Calculated properties

BaMg<sub>3</sub>Ag (space group #11) by DFT-r2SCAN -> V<sub>zz</sub> at the Ba nucleus -4.12 ×10²¹ V/m², η<sub>Q</sub>(Ba) 0.63, size of the Ba NMR quadrupolar coupling C<sub>Q</sub> 23.5 MHz, highest-frequency Ba NQR line 12.5 MHz, V<sub>zz</sub> at the Ag nucleus 8.57 ×10²¹ V/m², η<sub>Q</sub>(Ag) 0.67
zircon-type ThGeO<sub>4</sub> by DFT-r2SCAN -> V<sub>zz</sub> at the Th nucleus 0.28 ×10²¹ V/m², η<sub>Q</sub>(Th) 0.00, size of the Th NMR quadrupolar coupling C<sub>Q</sub> 21.4 MHz, highest-frequency Th NQR line 6.42 MHz, V<sub>zz</sub> at the Ge nucleus -5.65 ×10²¹ V/m², η<sub>Q</sub>(Ge) 0.00
Sc<sub>3</sub>Ag (space group #74) by DFT-r2SCAN -> V<sub>zz</sub> at the Ag nucleus 5.16 ×10²¹ V/m², η<sub>Q</sub>(Ag) 0.55
K<sub>2</sub>CeScS<sub>4</sub> (space group #10) by r2SCAN+rVV10 -> V<sub>zz</sub> at the Sc nucleus 1.11 ×10²¹ V/m², η<sub>Q</sub>(Sc) 0.55, size of the Sc NMR quadrupolar coupling C<sub>Q</sub> 5.92 MHz, highest-frequency Sc NQR line 1.23 MHz
K<sub>2</sub>Fe(HPO<sub>4</sub>)(H<sub>2</sub>PO<sub>4</sub>)F<sub>2</sub> (space group #4) by r2SCAN+U -> V<sub>zz</sub> at the Fe nucleus 1.14 ×10²¹ V/m², η<sub>Q</sub>(Fe) 0.61
PbEu3N (space group Pm-3m) by r2SCAN+rVV10 -> V<sub>zz</sub> at the Eu nucleus -28.4 ×10²¹ V/m², η<sub>Q</sub>(Eu) 0.00, size of the Eu NMR quadrupolar coupling C<sub>Q</sub> 621 MHz, highest-frequency Eu NQR line 186 MHz, V<sub>zz</sub> at the Pb nucleus 0.00 ×10²¹ V/m², V<sub>zz</sub> at the N nucleus 0.00 ×10²¹ V/m²
Nd<sub>5</sub>As<sub>2</sub>O<sub>10</sub>Cl (space group #12) by DFT-r2SCAN -> V<sub>zz</sub> at the As nucleus -25.6 ×10²¹ V/m², η<sub>Q</sub>(As) 0.16, size of the As NMR quadrupolar coupling C<sub>Q</sub> 192 MHz, highest-frequency As NQR line 96.6 MHz, V<sub>zz</sub> at the Cl nucleus 3.88 ×10²¹ V/m², η<sub>Q</sub>(Cl) 0.87
Rb5NaAs2 (space group P63/mmc) by r2SCAN+rVV10 -> V<sub>zz</sub> at the Na nucleus -3.88 ×10²¹ V/m², η<sub>Q</sub>(Na) 0.00, size of the Na NMR quadrupolar coupling C<sub>Q</sub> 9.76 MHz, highest-frequency Na NQR line 4.88 MHz, V<sub>zz</sub> at the As nucleus 2.49 ×10²¹ V/m², η<sub>Q</sub>(As) 0.00
Ti<sub>2</sub>WFe (space group #123) by DFT-r2SCAN -> V<sub>zz</sub> at the Ti nucleus 0.54 ×10²¹ V/m², η<sub>Q</sub>(Ti) 0.00, size of the Ti NMR quadrupolar coupling C<sub>Q</sub> 3.21 MHz, highest-frequency Ti NQR line 0.687 MHz, V<sub>zz</sub> at the W nucleus 9.95 ×10²¹ V/m², η<sub>Q</sub>(W) 0.00
Ba<sub>2</sub>Au<sub>4</sub>Ga<sub>3</sub>Sn (space group #115) by DFT-r2SCAN -> V<sub>zz</sub> at the Ba nucleus 2.15 ×10²¹ V/m², η<sub>Q</sub>(Ba) 0.37, size of the Ba NMR quadrupolar coupling C<sub>Q</sub> 12.3 MHz, highest-frequency Ba NQR line 6.26 MHz, V<sub>zz</sub> at the Sn nucleus -12.8 ×10²¹ V/m², η<sub>Q</sub>(Sn) 0.00
HfVO4 (space group P2/c) by r2SCAN+U -> V<sub>zz</sub> at the Hf nucleus -16.1 ×10²¹ V/m², η<sub>Q</sub>(Hf) 0.73, size of the Hf NMR quadrupolar coupling C<sub>Q</sub> 1309 MHz, highest-frequency Hf NQR line 265 MHz, V<sub>zz</sub> at the V nucleus 4.73 ×10²¹ V/m², η<sub>Q</sub>(V) 0.49
Ti<sub>2</sub>Mn<sub>3</sub>Ga (space group #194) by DFT-r2SCAN -> V<sub>zz</sub> at the Ti nucleus 1.26 ×10²¹ V/m², η<sub>Q</sub>(Ti) 0.36, size of the Ti NMR quadrupolar coupling C<sub>Q</sub> 7.50 MHz, highest-frequency Ti NQR line 1.59 MHz, V<sub>zz</sub> at the Mn nucleus 3.16 ×10²¹ V/m², η<sub>Q</sub>(Mn) 0.65